## W₃Rh₅ (Cmmm, no. 65)
r2SCAN meta-GGA results
computed band gap with SOC: 0.00 eV

## Ti₂NbBi (P4/mmm, no. 123)
r2SCAN meta-GGA results
computed band gap with SOC: 0.00 eV

## CsYCu₂Sb₂ (P3̄m1, no. 164)
HSE06 hybrid DFT results
computed band gap with SOC: 0.00 eV

## ScAuAl₂ (P4/mmm, no. 123)
r2SCAN meta-GGA results
computed band gap with SOC: 0.00 eV

## Ba₆Bi₂Te₃O₁₈ (Immm, no. 71)
HSE06 hybrid DFT results
computed band gap with SOC: 2.83 eV

## ScTiSnN (P6₃mc, no. 186)
HSE06 hybrid DFT results
computed band gap with SOC: 0.00 eV

## ScAu7Zn5 (Imm2)
r2SCAN meta-GGA results
computed band gap with SOC: 0.00 eV

## Fe₂SbS₃ (Pm, no. 6)
r2SCAN meta-GGA results
computed band gap with SOC: 0.00 eV

## Ba3Rh2Sn2 (Pbcm)
r2SCAN meta-GGA results
computed band gap with SOC: 0.00 eV

## Y2Cu2Sn3 (Cmcm)
r2SCAN meta-GGA results
computed band gap with SOC: 0.00 eV

## InGa₃Sn₂ (Cmcm, no. 63)
r2SCAN meta-GGA results
computed band gap with SOC: 0.00 eV

## Sc₄RhSb (P2₁/m, no. 11)
r2SCAN meta-GGA results
computed band gap with SOC: 0.00 eV

## Sc₃Zr₃FeTe₂ (P6̄2m, no. 189)
r2SCAN meta-GGA results
computed band gap with SOC: 0.00 eV

## Ti2Ru3Sn (P4/mmm)
HSE06 hybrid DFT results
computed band gap with SOC: 0.00 eV

## TaCr (P6₃/mmc, no. 194)
r2SCAN meta-GGA results
computed band gap with SOC: 0.00 eV

## Sr2Pd3Au (R-3m)
r2SCAN meta-GGA results
computed band gap with SOC: 0.00 eV